First-principles data

TmBi2O4Cl (space group #123), (102) surface plane, outermost layer O, subsurface O and Bi
functional: r2SCAN
change in distance of the outermost O atoms from the slab midplane on relaxation: -0.24 Å

AgSn2(PO4)3 (space group R-3c), (10-14) surface, ending in O over O and Sn
functional: r2SCAN
change in distance of the outermost O atoms from the slab midplane on relaxation: -0.47 Å

NiVO3 (space group #2), (010) surface plane, outermost layer O, subsurface Ni
functional: r2SCAN+U
change in distance of the outermost O atoms from the slab midplane on relaxation: 0.04 Å

Mo2C (space group P-31m), (11-21) surface, ending in half a plane of C over 3 Mo
functional: r2SCAN
change in distance of the outermost C atoms from the slab midplane on relaxation: -0.26 Å

LiBeP (space group #129), (100) surface plane, outermost layer a half layer of LiBeP, subsurface LiBeP
functional: r2SCAN
change in distance of the outermost Li atoms from the slab midplane on relaxation: -0.20 Å
change in distance of the outermost Be atoms from the slab midplane on relaxation: -0.25 Å
change in distance of the outermost P atoms from the slab midplane on relaxation: -0.01 Å

TbRh2Si2 (space group I4/mmm), (101) surface, ending in half a plane of Tb over Rh
functional: r2SCAN
change in distance of the outermost Tb atoms from the slab midplane on relaxation: -0.25 Å

Ca2RhCuIn (space group Imm2), (110) surface, ending in half a plane of In over Ca
functional: r2SCAN
change in distance of the outermost In atoms from the slab midplane on relaxation: -0.12 Å

ThNi2Si2 (space group #139), (001) surface plane, outermost layer a half layer of Th, subsurface Si
functional: r2SCAN
change in distance of the outermost Th atoms from the slab midplane on relaxation: -0.35 Å

WNiP (space group #189), (10-10) surface plane, outermost layer W, subsurface P
functional: r2SCAN
change in distance of the outermost W atoms from the slab midplane on relaxation: -0.23 Å

Y2Fe2Si2C (space group #12), (001) surface plane, outermost layer YSi, subsurface Fe
functional: r2SCAN
change in distance of the outermost Si atoms from the slab midplane on relaxation: -0.03 Å
change in distance of the outermost Y atoms from the slab midplane on relaxation: -0.06 Å

Ba2TeSe (space group #166), (21-34) surface plane, outermost layer Ba2TeSe, subsurface Ba2TeSe
functional: r2SCAN+rVV10
change in distance of the outermost Ba atoms from the slab midplane on relaxation: -0.12 Å
change in distance of the outermost Se atoms from the slab midplane on relaxation: -0.16 Å
change in distance of the outermost Te atoms from the slab midplane on relaxation: 0.12 Å

LaRh3 (space group #166), (01-12) surface plane, outermost layer 3 Rh, subsurface La
functional: r2SCAN
change in distance of the outermost Rh atoms from the slab midplane on relaxation: -0.22 Å

dhcp La (space group P63/mmc), (10-10) surface, ending in half a plane of La over La
functional: r2SCAN
change in distance of the outermost La atoms from the slab midplane on relaxation: -0.45 Å

Sr3HfTi2O9 (space group #164), (10-10) surface plane, outermost layer a half layer of O, subsurface SrTiO, 2 O and SrHfO
functional: r2SCAN
change in distance of the outermost O atoms from the slab midplane on relaxation: 0.31 Å

Hf2Ni3Si4 (space group #64), (001) surface plane, outermost layer a half layer of Ni, subsurface Si
functional: r2SCAN
change in distance of the outermost Ni atoms from the slab midplane on relaxation: -0.24 Å

CdZn2O3 (space group #9), (010) surface plane, outermost layer CdZnO, subsurface O
functional: r2SCAN
change in distance of the outermost Cd atoms from the slab midplane on relaxation: -0.11 Å
change in distance of the outermost Zn atoms from the slab midplane on relaxation: -0.32 Å
change in distance of the outermost O atoms from the slab midplane on relaxation: -0.02 Å